First-principles data

reduced-density amorphous InGaZnO<sub>4</sub> (ρ = 5.53 g cm⁻³), Zn atom (neighbours O at 1.85, 1.85 and 2.11 Å; H at 1.82 Å; nearest metal Zn at 2.92 Å; 1.82 Å from the defect) at interstitial H (charge 0; as H on metal; nearest metals Zn at 1.8 Å, Zn at 1.8 Å, Zn at 2.8 Å, Ga at 3.1 Å and Ga at 3.1 Å)
functional: LAK on r2SCAN geometries
remark: a learned potential made the glass; the structure isn't a minimum in HSE06; the isotropic part lacks core polarization; this form is never the stable one in HSE06
⁶⁷Zn Fermi contact coupling constant: -32.0 MHz
smallest-magnitude principal value of the ⁶⁷Zn hyperfine tensor: -16.2 MHz
intermediate-magnitude principal component of the zinc-67 hyperfine interaction: -32.8 MHz
principal ⁶⁷Zn HFCC (largest in magnitude): -47.1 MHz